DFT results

Q: What does r²SCAN+rVV10 give for Ta_Ge in alpha-GeSe [Pnma, #62]?
A: The minimum Ta–Se interatomic distance in charge state -1 is 2.57 Å, the off-center displacement of Ta (charge state -1) is 0.86 Å, the minimum Ta–Ge interatomic distance in charge state -2 is 2.55 Å and the off-center displacement of Ta (charge state -2) is 0.90 Å.

Task: estimate the HSE06 result for Ta_As in alpha-As2Se3 (Wyckoff position 4e, coordinated by 3 Se at 2.42 Å on average) (remark: this charge state isn't settled).
Answer: minimum Ta–Se interatomic distance in charge state +2 2.36 Å, off-center displacement of Ta (charge state +2) 0.69 Å, minimum Ta–Se interatomic distance in charge state +1 2.40 Å, off-center displacement of Ta (charge state +1) 0.60 Å, minimum Ta–Se interatomic distance in charge state 0 2.31 Å and off-center displacement of Ta (charge state 0) 0.83 Å

Task: estimate the HSE06 result for H-adatom-decorated Ta_W in isolated 1L 2H-WSe2 (remark: the same atoms are lower as another defect; such sites, shapes and spins missed their lab check).
Answer: dNN(Ta–Se), q = -1 2.56 Å, q_Bader(Ta), charge state -1 1.62 e, dNN(H–Se), q = -1 1.55 Å, out-of-plane height of H above the monolayer's outer atomic plane in the -1 charge state 1.18 Å, q_Bader(H), charge state -1 -0.10 e and net spin magnetic moment (q = -2) 0.0 μB